gaseous CF3CF2CHF2⁻, doublet, much stretched, anion of: 1,1,1,2,2,3,3-heptafluoropropane by ωB97X-D3(BJ) (remark: the ion is at best metastable) -> zero-point energy 1.243 eV
gaseous P(OH)3⁻, doublet, in loosely held pieces, anion of: trihydroxyphosphine by ωB97X-D3(BJ) -> zero-point energy 1.123 eV, harmonic wavenumber of the lowest-frequency vibration 38 cm⁻¹, highest vibrational frequency in the harmonic approximation 3901 cm⁻¹